First-principles data

the Ca-Cu-Al compound CaCu2Al (space group #166) was studied in DFT-r2SCAN, where its density equals 4.76 g/cm³, its energy above competing phases equals 38 meV/atom, its cohesive energy equals 3.61 eV/atom and its states at Fermi level equals 0.49 per eV per atom.

Within DFT-r2SCAN, the manganese iron silicide MnFe5Si2 (space group #123) is found to have a density of 7.27 g/cm³, an energy above competing phases of 70 meV/atom, a cohesive energy of 4.66 eV/atom and a states at Fermi level of 0.57 per eV per atom.

Within DFT-r2SCAN, the Hf-Ir-Pt-Sn compound Hf4IrPt3Sn4 (space group #215) is found to have a density of 12.78 g/cm³, an energy above competing phases of -3 meV/atom, a cohesive energy of 6.24 eV/atom and a states at Fermi level of 0.50 per eV per atom.

Within r2SCAN+rVV10, Ge11N6Sr14 (space group #31) is found to have a density of 4.68 g/cm³, an energy above competing phases of 8 meV/atom, a cohesive energy of 4.06 eV/atom and a states at Fermi level of 0.18 per eV per atom.

GaMgN3Si (space group #9) was studied in DFT-r2SCAN, where its density equals 4.18 g/cm³, its energy above competing phases equals 12 meV/atom and its cohesive energy equals 5.05 eV/atom.

Within DFT-r2SCAN, HSTm (space group #187) is found to have a density of 7.82 g/cm³ and an energy above competing phases of -82 meV/atom.

Within r2SCAN+rVV10, CsKSn2O3 (space group R-3m) is found to have a density of 4.68 g/cm³, an energy above competing phases of 42 meV/atom and a cohesive energy of 4.05 eV/atom.

Cu3BS4 (space group P-43m) was studied in DFT-r2SCAN, where its density equals 4.37 g/cm³, its energy above competing phases equals 6 meV/atom, its cohesive energy equals 4.11 eV/atom and its states at Fermi level equals 0.51 per eV per atom.

Within r2SCAN+rVV10, cerium(IV) molybdate (space group #164) is found to have a density of 4.62 g/cm³, an energy above competing phases of 52 meV/atom and a cohesive energy of 6.06 eV/atom.

manganese sulfide (space group #194) was studied in DFT-r2SCAN, where its density equals 4.24 g/cm³, its energy above competing phases equals 30 meV/atom and its cohesive energy equals 4.18 eV/atom. Experiment gives MnS (Fm-3m) a density of 3990 kg/m³, or 3.99 g/cm³ (298 K) and a cohesive energy of 773.7 kJ/mol, or 4.009 eV per atom (298.15 K, atomisation enthalpy at 298 K).

copper germanide (space group #194) was studied in DFT-r2SCAN, where its density equals 8.83 g/cm³, its cohesive energy equals 3.87 eV/atom and its states at Fermi level equals 0.254 per eV per atom.

NiSSe (space group #216) was studied in r2SCAN+rVV10, where its density equals 5.14 g/cm³, its energy above competing phases equals 75 meV/atom, its cohesive energy equals 3.89 eV/atom and its states at Fermi level equals 0.34 per eV per atom.

Within DFT-r2SCAN, Lu2Si2O7 (space group C2/m) is found to have a density of 6.24 g/cm³, an energy above competing phases of -20 meV/atom and a cohesive energy of 6.93 eV/atom. In experiments on it, the density is 6.23 g/cm³ (thortveitite type, monoclinic).

Within vdW-DF-cx, the tungsten osmium nitride W2Os2N (space group #166) is found to have a density of 19.83 g/cm³, an energy above competing phases of 59 meV/atom and a states at Fermi level of 0.59 per eV per atom.

Within r2SCAN+rVV10, Rb2PdBi2 (space group Cmcm) is found to have a density of 6.37 g/cm³, an energy above competing phases of -36 meV/atom and a cohesive energy of 2.70 eV/atom.

BePO2N (space group Cc) was studied in DFT-r2SCAN, where its density equals 2.81 g/cm³, its energy above competing phases equals -24 meV/atom and its cohesive energy equals 5.60 eV/atom.

Within DFT-r2SCAN, double perovskite Ba2O6ScTa is found to have a density of 7.09 g/cm³, an energy above competing phases of -103 meV/atom and a cohesive energy of 6.81 eV/atom.

Within DFT-r2SCAN, Co3Te4 (space group Fd-3m) is found to have a density of 7.45 g/cm³, a cohesive energy of 3.40 eV/atom and a states at Fermi level of 0.247 per eV per atom.

Within DFT-r2SCAN, strontium-intercalated graphite (C6Sr) is found to have a density of 3.33 g/cm³, a cohesive energy of 6.87 eV/atom and a states at Fermi level of 0.221 per eV per atom.

Within DFT-r2SCAN, O6SiSrTe (space group #149) is found to have a density of 4.89 g/cm³, an energy above competing phases of 7 meV/atom and a cohesive energy of 5.16 eV/atom.

Within r2SCAN+rVV10, GeMo4Se8 (space group #216) is found to have a density of 6.81 g/cm³, an energy above competing phases of 73 meV/atom, a cohesive energy of 4.44 eV/atom and a states at Fermi level of 0.18 per eV per atom.

Cu2Mg5Cd3I18 (space group P321) was studied in r2SCAN+rVV10, where its density equals 5.03 g/cm³, its energy above competing phases equals 14 meV/atom and its cohesive energy equals 2.59 eV/atom.

the indium molybdenum rhenium telluride InMo3Re3Te8 (space group #146) was studied in r2SCAN+rVV10, where its density equals 8.76 g/cm³, its energy above competing phases equals 76 meV/atom and its cohesive energy equals 4.50 eV/atom.

Within DFT-r2SCAN, the strontium calcium bismuth fluoride Sr6CaBi2F10 (space group #65) is found to have a density of 5.21 g/cm³, an energy above competing phases of 8 meV/atom, a cohesive energy of 4.93 eV/atom and a states at Fermi level of 0.07 per eV per atom.